Within hybrid DFT (HSE06), substitutional Pb on the Sn site (PbSn) in CuF6Sn (space group P-1) (1 out of 4) (remark: doubtful) is found to have a computed largest gap near E_F of 3.023 eV.